DFT results

formula; space group; system; functional; remark; result
Al5Sb3Se3; Pmm2; -; DFT-PBEsol; -; "direction-averaged hole mass mh (harmonic mean) 0.261 m₀; Hill shear modulus 18.22 GPa; polycrystalline Young's modulus (Hill) 46.51 GPa; ν (Hill average) 0.277; longitudinal acoustic velocity (polycrystalline average) 3.860 km s⁻¹"
Hf3Br2Cl4; P3m1; -2.25% isotropic strain within the (0001) plane; GLLB-SC; -; direction-averaged hole mass mh (harmonic mean) 0.593 m₀
C4H8N10O8; P-1; -1.6% isotropic strain within the (010) plane; HSE06+D3(BJ); doubtful; direction-averaged hole mass mh (harmonic mean) 5.232 m₀
CaLa2O4; Fd-3m; -; DFT (r2SCAN); -; "direction-averaged hole mass mh (harmonic mean) 2.378 m₀; Hill shear modulus 37.02 GPa; polycrystalline Young's modulus (Hill) 98.41 GPa; C11 137.9 GPa; C12 75.06 GPa"
CsNaTlPO4; I-4; -; WC; doubtful; direction-averaged hole mass mh (harmonic mean) 4.103 m₀
C6H16O4P2; P-1; -; r2SCAN+D3(BJ); doubtful; direction-averaged hole mass mh (harmonic mean) 1.696 m₀
α-oxygen (O); -; -3% isotropic strain within the (100) plane; DFT (LDA); doubtful; direction-averaged hole mass mh (harmonic mean) 4.281 m₀
Ca2AlNbO6; C2/m; -; DFT (r2SCAN); -; direction-averaged hole mass mh (harmonic mean) 1.855 m₀
TlLuTe2; P63/mmc; -; BEEF-vdW; -; direction-averaged hole mass mh (harmonic mean) 0.248 m₀
C3H6N8; P-1; external pressure of 4 GPa; r2SCAN+D3(BJ); -; direction-averaged hole mass mh (harmonic mean) 2.869 m₀
K5AgAs2; R-3m; -; DFT-PBEsol; doubtful; direction-averaged hole mass mh (harmonic mean) 2.292 m₀
C10H14N4O3; P-1; -; rVV10; doubtful; direction-averaged hole mass mh (harmonic mean) 7.356 m₀